{"formula": "V_O near the a-Al2O3/a-InGaZnO4 interface", "case": "0.4 Å into the amorphous Al2O3 from interface 2, at a site bonded to 2 Al + 2 In", "xc": "hybrid DFT (HSE06)", "remark": "one site in one model; this method missed its lab check", "Fermi contact coupling of 115In at the atom carrying the most spin, charge state +1 [MHz]": 3695.8}
{"formula": "an O vacancy near the interface of amorphous Al2O3 on amorphous In3GaZn2O8", "case": "1.1 Å into the amorphous In3GaZn2O8 from interface 1, at a site bonded to 1 Ga + 1 In + 1 Zn", "xc": "hybrid DFT (HSE06)", "remark": "one site in one model; this method missed its lab check", "Fermi contact coupling of 115In at the atom carrying the most spin, charge state +1 [MHz]": 8343.1}
{"formula": "an O vacancy near the interface of amorphous SiO2 on amorphous InGaZnO4", "case": "0.7 Å into the amorphous InGaZnO4 from interface 2, at a site bonded to 1 In + 1 Si + 1 Zn", "xc": "hybrid DFT (HSE06)", "remark": "one site in one model; this method missed its lab check", "Fermi contact coupling of 115In at the atom carrying the most spin, charge state +1 [MHz]": 7122.1}